Computed values

trigonal Sn₂VHfS₈ [P3m1, No. 156], alternating spin-up and spin-down (10-10) planes by r²SCAN+D3(BJ) -> net magnetic moment μ 0.00 μB/atom
tetragonal InYCs₂I₆ [P4/mmm, No. 123] by MACE-MPA-0 (machine-learned potential) -> elastic constant C44 2.49 GPa, ν (Hill average) 0.261